1. GaN, substitutional manganese on the gallium site, charge 0, spin 2, about C3v symmetry, nucleus: Ga with 4 N at 1.94 to 1.95 Å, 4.5 Å from the atom with the most spin, mean of 3 alike: PBEsol on HSE06 geometries (remark: the isotropic part lacks core polarization) Fermi contact term for ⁶⁹Ga 0.27 MHz, dipolar hyperfine coupling T(⁶⁹Ga) (A∥ = A_iso + 2T) 0.20 MHz